First-principles data

Calculations on the (100) Sr2AlBiO6 surface (I4/m) (slab thickness = 11.1 Å) with PBEsol (remark: doubtful: the gap is so narrow that the bands may be crossed or inverted) yield a calculated bandgap of 0.07 eV.
With HSE06, we obtain for a neutral Cd vacancy defect (site 3 of 3) in Cd3Zn4S4Se3 (R3m) (periodic cell with 42 atoms) (remark: doubtful: the run may have ended in a false, metastable or unconverged electronic or spin state) a calculated largest eigenvalue gap in the neighborhood of the Fermi level of 1.853 eV, a calculated energy of the lowest unoccupied state relative to the highest occupied state of 0.000 eV, a net spin magnetisation per cell of 0.000 μ_B and a maximum site-projected spin moment of 0.097 μ_B.
Calculations on a substitutional As impurity at the O site (site 2 of 3) in BaSn2O3 (Pca2_1) (1 of 12 replaced) with HSE06 (remark: doubtful: a missing or small moment may come from starting with too little spin, or none) yield a calculated largest eigenvalue gap in the neighborhood of the Fermi level of 1.101 eV and a calculated energy of the lowest unoccupied state relative to the highest occupied state of 0.000 eV.
Calculations on the (100) YRhAu2 surface (I-4m2) (slab thickness = 12.5 Å) with r²SCAN yield a calculated bandgap of 0.00 eV.
With r2SCAN+D4+SOC, we obtain for a neutral As-on-Al antisite defect in Ga4AlP2As3 (Imm2) (periodic cell with 50 atoms) a calculated largest eigenvalue gap in the neighborhood of the Fermi level of 0.732 eV and a calculated energy of the lowest unoccupied state relative to the highest occupied state of 0.732 eV.
Calculations on substitutional vanadium in bcc Fe (1 of 32 replaced) with r²SCAN (remark: doubtful) yield an electronic DOS in a window of about ±0.4 eV centered on the Fermi energy of 0.712 states/eV per atom, a DOS spin polarization near EF of -57.70 %, a net spin magnetisation per cell of 78.35 μ_B and a maximum site-projected spin moment of 2.789 μ_B.
Calculations on Co4Cu3 (R-3m) with PBEsol yield a net magnetic moment μ of 0.92 μ_B/atom.
Calculations on a neutral Sn-on-Hg antisite defect in EuHgSnS4 (Ama2) (periodic cell with 28 atoms) with PBEsol yield an average displacement of first-nearest-neighbor atoms away from the defect site of 0.105 Å and a largest host-atom relaxation distance of 0.249 Å.
Calculations on CaLaCuTe3 (P2_1/m) with HSE06 yield a cell volume per atom of 32.0 A^3/atom.
Calculations on a (100) film of SrAg2GaSi (about 9 Å thick (on the ordered crystal's own axes)) with HSE06 yield a work function φ of 3.38 eV.
Calculations on the (110) surface of MnN (I4/m) (10.5 Å film) with HSE06 yield a work function φ of 5.68 eV.
With HSE06, we obtain for the (101) MoCo3Al2 surface (P4/mmm) (slab thickness = 13.1 Å) a calculated bandgap of 0.00 eV.
With LDA, we obtain for the (010) IrBiSe surface (P2_1/c) (slab thickness = 9.5 Å) a calculated bandgap of 0.00 eV.
Calculations on the (100) monoclinic HfO2 surface (P2_1/c) (slab thickness = 15.1 Å) with LDA (remark: doubtful: it includes the strain energy of another functional's geometry) yield a surface formation energy of 2.03 J/m².
Calculations on a substitutional Na impurity at the Si site (site 2 of 2) in 4H-SiC (1 of 16 replaced) with r²SCAN yield a net spin magnetisation per cell of 1 μ_B and a maximum site-projected spin moment of 0.203 μ_B.
With N12-SX, we obtain for the (11-20) RaCd2P2 surface (P-3m1) (slab thickness = 6.6 Å) a calculated bandgap of 1.09 eV.
Calculations on the (11-20) B8 BaO surface (slab thickness = 15.0 Å) with HSE06 yield a surface formation energy of 0.61 J/m².
With HSE06, we obtain for a substitutional Br impurity at the Se site in a sheet of PtSSe (1 of 12 replaced) (remark: doubtful: a missing or small moment may come from starting with too little spin, or none) a work function φ of 4.91 eV.
Calculations on the (010) In2Al2AsSb3 surface (P1) (slab thickness = 8.8 Å) with optPBE-vdW yield an IP of 4.94 eV.
Calculations on a neutral Si vacancy defect in E-phase TiNiSi (periodic cell with 24 atoms) with r2SCAN+rVV10 yield an electronic DOS in a window of about ±0.4 eV centered on the Fermi energy of 0.624 states/eV per atom.
With WC, we obtain for the (11-20) K4BeP2 surface (R-3m) (slab thickness = 8.3 Å) a CBM depth below vacuum of 2.62 eV.
With PBEsol+DMFT, we obtain for CrGaSe3 (Cmc2_1) a max. long-lived d moment (PM state) of 3.246 μ_B and a max. instantaneous d moment of 3.443 μ_B.
Calculations on a neutral Mg vacancy in Ca2MgAu (P4/mmm) (32-atom cell, from the pure elements) with r²SCAN yield a formation energy E_f of 0.64 eV.
Calculations on a neutral Al vacancy defect (next to 6 Al and 6 Zr) in HfZr3Al2C2 (P3m1) (32 atoms per supercell, pure elements as reference) with r2SCAN-L yield a formation energy E_f of 2.52 eV.